Computed values

* Rh4PdAl5 [P4/mmm]: r2SCAN meta-GGA average QTAIM atomic volume of Rh 21.6 Å³, average QTAIM atomic volume of Pd 21.1 Å³, average QTAIM atomic volume of Al 5.3 Å³
* Fe<sub>2</sub>LaSrO<sub>6</sub> [R32]: r2SCAN+U average QTAIM atomic volume of Sr 15.1 Å³, average QTAIM atomic volume of La 17.5 Å³, average QTAIM atomic volume of Fe 6.9 Å³, average QTAIM atomic volume of O 11.9 Å³
* C10H8N2O6V2Zn [P-1]: r2SCAN+rVV10 average QTAIM atomic volume of N 12.8 Å³, average QTAIM atomic volume of H 5.6 Å³, average QTAIM atomic volume of Zn 10.0 Å³, average QTAIM atomic volume of V 7.8 Å³, average QTAIM atomic volume of C 10.2 Å³, average QTAIM atomic volume of O 17.5 Å³
* Ir<sub>5</sub>La<sub>8</sub>Ba [C2/m]: r2SCAN meta-GGA average QTAIM atomic volume of Ba 53.2 Å³, average QTAIM atomic volume of La 31.2 Å³, average QTAIM atomic volume of Ir 34.6 Å³
* A15 PdV<sub>3</sub>: r2SCAN meta-GGA average QTAIM atomic volume of V 11.7 Å³, average QTAIM atomic volume of Pd 20.3 Å³
* orthorhombic CaCsI<sub>3</sub> [Pnma]: r2SCAN+rVV10 average QTAIM atomic volume of Cs 41.2 Å³, average QTAIM atomic volume of Ca 14.4 Å³, average QTAIM atomic volume of I 55.2 Å³
* Mn<sub>5</sub>Dy<sub>12</sub>C<sub>15</sub> [P-62m]: r2SCAN meta-GGA average QTAIM atomic volume of Dy 15.9 Å³, average QTAIM atomic volume of Mn 14.5 Å³, average QTAIM atomic volume of C 14.4 Å³
* Pd<sub>3</sub>Hf<sub>2</sub>Sc [Imma]: r2SCAN meta-GGA average QTAIM atomic volume of Sc 11.7 Å³, average QTAIM atomic volume of Hf 13.9 Å³, average QTAIM atomic volume of Pd 23.4 Å³
* Ag<sub>3</sub>GeF<sub>8</sub> [C222]: r2SCAN meta-GGA average QTAIM atomic volume of Ag 19.9 Å³, average QTAIM atomic volume of Ge 5.5 Å³, average QTAIM atomic volume of F 15.0 Å³
* K<sub>3</sub>TeF<sub>7</sub> [Cm]: r2SCAN meta-GGA average QTAIM atomic volume of K 19.9 Å³, average QTAIM atomic volume of Te 13.4 Å³, average QTAIM atomic volume of F 16.8 Å³
* Na2B2S7 [C2/c]: r2SCAN meta-GGA average QTAIM atomic volume of Na 10.7 Å³, average QTAIM atomic volume of B 3.4 Å³, average QTAIM atomic volume of S 27.3 Å³
* CdTi [P4/nmm]: r2SCAN meta-GGA average QTAIM atomic volume of Ti 15.7 Å³, average QTAIM atomic volume of Cd 21.7 Å³
* U<sub>2</sub>AcCs<sub>3</sub>S<sub>9</sub> [P-3m1]: r2SCAN+rVV10 average QTAIM atomic volume of Cs 36.7 Å³, average QTAIM atomic volume of Ac 24.4 Å³, average QTAIM atomic volume of U 17.5 Å³, average QTAIM atomic volume of S 32.0 Å³
* Rh<sub>2</sub>Mg<sub>4</sub>Sr [P4<sub>2</sub>/mnm]: r2SCAN meta-GGA average QTAIM atomic volume of Sr 19.8 Å³, average QTAIM atomic volume of Mg 8.3 Å³, average QTAIM atomic volume of Rh 46.7 Å³
* NiNbHfGe<sub>2</sub> [C2/m]: r2SCAN meta-GGA average QTAIM atomic volume of Hf 13.8 Å³, average QTAIM atomic volume of Nb 16.1 Å³, average QTAIM atomic volume of Ni 13.4 Å³, average QTAIM atomic volume of Ge 17.6 Å³
* C8H16CuIN4S2 [C2/c]: r2SCAN+rVV10 average QTAIM atomic volume of N 12.8 Å³, average QTAIM atomic volume of H 6.0 Å³, average QTAIM atomic volume of Cu 17.4 Å³, average QTAIM atomic volume of C 8.3 Å³, average QTAIM atomic volume of S 27.7 Å³, average QTAIM atomic volume of I 47.1 Å³